Within optB88-vdW//rev-vdW-DF2, H$_2$* + Cl* → HCl* + H* on Al/Rh-terminated RhAl(110) with a Cl precoverage of 6.9 per nm² (1.01 nm² cell) (remark: the same calculation in rev-vdW-DF2 missed its lab check on clean surfaces' barriers; an adsorbed state may be short-lived) is found to have an activation energy of the reverse reaction from the separately adsorbed products of 0.45 eV.
SiH$_3$Cl* → SiH$_3$* + Cl* on Ru/Si-terminated RuSi(110) (CsCl-type) with 12.3 F per nm² already adsorbed (0.97 nm² cell) was studied in r²SCAN+rVV10//rev-vdW-DF2 (remark: the same calculation in rev-vdW-DF2 missed its lab check on clean surfaces' barriers; the surface itself rearranges; the layer rearranges into a lower form than its reference; the layer has a lower arrangement that the search missed; the barrier may be far too high, as the path may not begin at the reactant's lowest pose; counts from the reactant's rearranged layer; the top may be too high, as its layer is in a higher form than the reactant's; may include a further rebuilding of the surface; only an estimate, as no saddle converged), where its activation energy of the reverse reaction from the separately adsorbed products equals 1.61 eV.
dissociation of adsorbed H$_2$ into 2 adsorbed H on Ir(211) precovered with 2.2 MeCp per nm² (1.82 nm² cell) was studied in r²SCAN+rVV10//rev-vdW-DF2 (remark: the same calculation in rev-vdW-DF2 missed its lab check on clean surfaces' barriers; the barrier may be too high, as the path starts above the reactants' lowest state; the saddle is mainly another motion than the bond's breaking), where its activation energy of the reverse reaction from the separately adsorbed products equals 1.67 eV and its transition-state level on the energy profile, with the gas-phase reactant as zero equals 0.31 eV.
the reaction SiCl4* → SiCl3* + Cl* on Ni-terminated δ-Ni2Si(100) (axes b < a < c) precovered with 13.4 Si per nm² (1.05 nm² cell) was studied in RPBE//rev-vdW-DF2 (remark: the surface itself rearranges; the saddle is mainly another motion than the bond's breaking), where its activation energy of the reverse reaction from the separately adsorbed products equals 2.13 eV.
chlorine transfer to the surface (MoOCl$_3$* → MoOCl$_2$* + Cl*) on Si-terminated Mo$_3$Si(110) with an initial Si adatom density of 17.7 nm⁻² (1.35 nm² cell) was studied in RPBE//rev-vdW-DF2 (remark: the surface itself rearranges; the layer rearranges into a higher form than its reference, and a lower one may exist; the search may have missed a lower arrangement of the layer; only an estimate, as no saddle converged), where its activation energy of the reverse reaction from the separately adsorbed products equals 0.86 eV, its transition-state level on the energy profile, with the gas-phase reactant as zero equals -0.95 eV and its ΔE$_a$,app (covered − clean), with gas-phase reference states equals 0.43 eV.
Within r²SCAN+rVV10//rev-vdW-DF2, the decomposition of surface-bound CH$_3$OH to surface-bound CH$_2$OH and H on Mo(321) with 9.0 coadsorbed CO per nm² (1.11 nm² cell) (remark: the same calculation in rev-vdW-DF2 missed its lab check on clean surfaces' barriers; the layer rearranges into a higher form than its reference, and a lower one may exist; the layer has a lower arrangement that the search missed; the search may have missed a lower arrangement of the layer) is found to have an activation energy of the reverse reaction from the separately adsorbed products of 1.06 eV.
Within rev-vdW-DF2, O$_2$(ads) → 2 O(ads) on Ru(0001) covered with 2.9 PF$_3$ nm⁻² (1.02 nm² cell) (remark: this method missed its lab check on clean surfaces' barriers; the saddle is mainly another motion than the bond's breaking) is found to have an activation energy of the reverse reaction from the separately adsorbed products of 3.98 eV.
SiH$_3$CH$_3$(ads) → CH$_3$(ads) + SiH$_3$(ads) on Si-terminated TiSi$_2$(111) (C54 phase) precovered with 1.7×10¹⁴ C$_6$H$_6$ per cm² (1.82 nm² cell) was studied in rev-vdW-DF2 (remark: this method missed its lab check on clean surfaces' barriers), where its activation energy of the reverse reaction from the separately adsorbed products equals 0.74 eV and its transition-state level on the energy profile, with the gas-phase reactant as zero equals 0.33 eV.